Computed values

Calculations on the reaction NH3* → NH2* + H* on Ru(10-15) precovered with 1.8 PhEt per nm² (1.69 nm² cell, PhEt: ethylbenzene) with harmonic transition-state theory on optB88-vdW//rev-vdW-DF2 (remark: the same calculation in rev-vdW-DF2 missed its lab check on clean surfaces' barriers) yield a base-10 logarithm of the forward reaction rate constant in s⁻¹ at 200 °C of 4.2, a base-10 logarithm of the forward reaction rate constant in s⁻¹ at 300 °C of 5.7, a base-10 logarithm of the forward reaction rate constant in s⁻¹ at 400 °C of 6.9 and a log10 of the backward rate constant in site⁻¹ s⁻¹ at 300 °C and unit coverages of -1.5.
Calculations on the band of the O-H stretch of hydrogen-bonded OH bonded to Ga and Hf (one mode per cell) at the reacting site after the step O-HfCl3* + H2O → O-HfCl2(OH)* + HCl (earlier: HfCl4 binds at O-H and loses Cl as HCl) on amorphous InGaZnO4 surface carrying 6.9 × 10¹⁴ OH/cm² (1.2 nm² cell) with PBEsol (remark: one small patch, and a learned potential made the glass; other bonds also changed, which the equation doesn't show; the product may have lower forms) yield an avg. bond length (stretching bonds) of 0.998 Å.
Calculations on an O atom (bonded to 1 In and 2 Ga; 3.27 Å from the defect) at an O vacancy (charge 0; the missing O was bonded to 1 Ga and 3 Zn; nearest metals Zn at 1.7 Å, Zn at 1.7 Å, Zn at 1.9 Å, Ga at 2.1 Å and Ga at 3.3 Å) in amorphous 1:3:6 indium-gallium-zinc oxide with r2SCAN (remark: such values missed their lab check; a learned potential made the glass) yield an oxygen-17 quadrupolar coupling C_Q of 4.31 MHz and an asymmetry parameter η of the electric field gradient tensor of 0.74.
Calculations on MeOH adsorbed on AlN(0001), with three F for every four top Al atoms (coverage 1.00 per nm², intact) with r²SCAN+rVV10 (remark: the slab has an unscreened polarization field; a bond of the surface opens) yield a shortest O_ads–Al_surf bond distance of 1.84 Å, a shortest H···F hydrogen-bond distance (adsorbate O-H donor) of 1.63 Å, a largest change in C–O bond distance upon adsorption of 0.039 Å, a largest change in O–H bond distance upon adsorption of 0.031 Å and a largest change in C–H bond distance upon adsorption of -0.009 Å.
Calculations on O-vacancy defect in an a-In-Si-O film composition of In:Si = 14:1 (atomic) (mean over sites, Fermi level at the conduction band minimum, against ½O2) with HSE06 (remark: a learned potential made the glass; not checked against measurements) yield a formation energy at charge +2 of 1.93 eV.
Calculations on a shorted MFM stack of RhAl(110)/o-HfO2(001) (Pca21)/RhAl(110) (8 cation planes thick, CsCl-type RhAl strained to fit the film, abrupt single-domain model, polarization counted from cubic fluorite, polarized from bottom to top, with one O moved from the film's outermost layer into the electrode at the bottom interface, one per 79 Å², neutral cell, planes counted from the interface that the polarization points away from) with r²SCAN+rVV10 (remark: not checked against measurements; an electrode reconstructed) yield a mean net Bader charge on the cations of cation layer 7 of 2.65 e and a mean net Bader charge on the cations of cation layer 8 of 2.40 e.
With PBEsol on HSE06 geometries, we obtain for a defect pair of Mg incorporated on the Ga sublattice and Cl incorporated on the O sublattice in beta-Ga2O3 (No. 12) (charge +1, spin 1/2, on the O site with 3 Ga at a mean 1.91 Å and the Ga site with 6 O at a mean 2.00 Å, about C1 symmetry, nucleus: Mg with 5 O at 1.95 to 2.17 Å and 1 Cl at 2.40 Å, part of the defect, 2.17 Å from the atom with the most spin) (remark: the sign means little, as η is near 1) a ²⁵Mg NQCC of 6.97 MHz.
With rev-vdW-DF2, we obtain for a 5-layer stack of InSe in AbbA BccB CaaC BccB AbbA stacking (sites lettered from the bottom, anions in capitals) (remark: not checked against measurements) a change in average atomic-site electrostatic potential from layer 1 to layer 2 (numbered from the bottom up) of 12.5 mV, a change in average atomic-site electrostatic potential from layer 2 to layer 3 (numbered from the bottom up) of -7.2 mV, a change in average atomic-site electrostatic potential from layer 3 to layer 4 (numbered from the bottom up) of 7.2 mV and a change in average atomic-site electrostatic potential from layer 4 to layer 5 (numbered from the bottom up) of -12.5 mV.
Calculations on the reaction Si-O + H2 → Si-H + H-O of one molecule with one Si-O bond in Al2SiO5 in the amorphous state (at one 1.61 Å bond picked for a low product, with the attacked Si bonded to 4 O, and the leaving O to 1 Si and 1 Al at an angle of 113° to the bond) with r²SCAN+rVV10 (remark: a learned potential made the glass) yield a calculated Γ-point band gap of the cell before the molecule is introduced of 4.63 eV, a calculated supercell band gap at Γ with the unreacted molecule nearby of 4.78 eV and a calculated zone-centre energy gap of the cell at the product geometry of 4.83 eV.
With PBEsol on HSE06 geometries, we obtain for Co on Hf's site in HfZrO4 (Pc) (polar orthorhombic phase, Hf and Zr in alternate (001) planes, charge -2, spin 3/2, about C1 symmetry, nucleus: O with 2 Zr at 2.11 to 2.21 Å, 1 Co at 2.14 Å and 1 Hf at 2.19 Å, 2.14 Å from the atom with the most spin) an isotropic hyperfine interaction with the oxygen-17 nucleus of -11.6 MHz, a ¹⁷O anisotropic HFCC A_aniso (A∥ = A_iso + 2A_aniso) of -2.78 MHz, an electric quadrupole interaction constant eQV_zz/h of O-17 of -0.74 MHz and a net spin within the atom's Voronoi cell of 0.046 electrons.
Calculations on the removal of one surface atom as AlBr3(g) on initially bare amorphous Al2O3 surface after substitution of 2 Br for each of 5.4 O atoms per nm² (1.11 nm² cell) with HSE06//r²SCAN+rVV10 (remark: not checked against measurements; a rebuilt layer, which a real surface needn't reach; an upper bound; one patch of a glass that a learned potential made; the slab may be too thin) yield a minimum removal energy over the sites sampled, any ligands coming from the surface of 0.62 eV.
With PW6B95-D3(BJ)//ωB97X-D3(BJ), we obtain for the gas-phase protolysis In(CH3)3 + CH3C(O)OH → In(CH3C(O)O)(CH3)2 + CH4 a reaction enthalpy ΔH_r (298 K) of -164.1 kJ mol⁻¹.
With r2SCAN, we obtain for a Zn atom (bonded to 4 O; 3.97 Å from the defect) at interstitial H (charge -1; as H on metal; nearest metals Zn at 1.7 Å, Zn at 1.9 Å, In at 2.3 Å, Ga at 2.4 Å and Zn at 3.1 Å) in amorphous 5:1:3 indium-gallium-zinc oxide (remark: such values missed their lab check; a learned potential made the glass; usually not the lowest form at this charge) a zinc-67 quadrupolar coupling C_Q of 29.5 MHz and an asymmetry parameter η of the electric field gradient tensor of 0.80.
Calculations on a C atom (in a molecule with no bond to the surface; bonded to H and 2 N; C-N 1.32 to 1.35 Å) of intact adsorbed 1,2,4-triazole on Si(100)-(2×1) with every dimer capped by one OH and one H, the OH groups aligned on one side of the row (coverage 0.85 per nm²) with HSE06 ΔSCF on r²SCAN+rVV10 geometries (remark: the surface is metastable, as it has a lower form) yield an E_B(C 1s) (adsorbate-free surface E_vac = 0, calibrated to one experimental line) of 291.12 eV.
Calculations on the SiI3N(CH3)2* → N(CH3)2* + SiI3* step on the ScSi(010) slab with Sc and Si in its terminating layer (bulk axis order c < a < b) with RPBE//rev-vdW-DF2 (remark: it probably has a faster way to split; only an estimate, as no saddle converged; a reactant or product has no intact minimum) yield an E_a,app (from the gas-phase reactant) of -0.08 eV.
Calculations on the aqueous oxidation of the Ge-Ge bond of Ge(GeH3)2(OH)-GeH3 (a cluster model of germanium) by H2O2 with NH3 (3 further explicit waters, etchant at 1 mol/L, its parts already together, multistep oxidation) with ωB97M-V/C-PCM//B3LYP-D4 (remark: this method missed its lab check; in ωB97M-V/SMD it lies below a neighboring minimum, so is no barrier from that side) yield a G_rel of the Ge–O bond-forming, H-transfer transition state TS1 (25 °C, zero at separated reactants) of 41.0 kJ mol⁻¹.